We ran r2SCAN+rVV10 on Ba4HfAs4 (P42/nmc) and found that its mean Bader charge (Ba) is 1.33 e, its mean Bader charge (Hf) is 1.59 e and its mean Bader charge (As) is -1.73 e.
When Ba$_{5}$Sb$_{8}$S$_{17}$ (C2/c) is calculated with r2SCAN+rVV10, the mean Bader charge (Ba) is 1.51 e, the mean Bader charge (Sb) is 1.24 e and the mean Bader charge (S) is -1.02 e.